Within harmonic transition-state theory on r²SCAN+rVV10//rev-vdW-DF2, the reaction Ir(EtCp)(chd)* → Ir(chd)* + (EtCp)* on Ir(111) precovered with 1.2 (EtCp) per nm² (1.61 nm² cell, chd: 1,3-cyclohexadiene) (remark: the same calculation in rev-vdW-DF2 missed its lab check on clean surfaces' barriers; DFT didn't follow the whole path; the saddle is mainly another motion than the bond's breaking; may be too fast, as any rise to the separated fragments isn't counted) is found to have a log10 of the forward rate constant in s⁻¹ (200 °C) of 5.9, a log10 of the forward rate constant in s⁻¹ (300 °C) of 6.9 and a log10 of the forward rate constant in s⁻¹ (400 °C) of 7.6.